Calculated properties

Calculations on tetragonal zinc sulfide (ZnS) (P42/mnm, no. 136) with HSE06@PBE yield a calculated largest gap near EF of 3.534 eV and a calculated energy separation between the highest filled and lowest empty states of 3.534 eV. When ZnS (sphalerite, F-43m) is measured, the band gap is 3.6 eV (at Γ).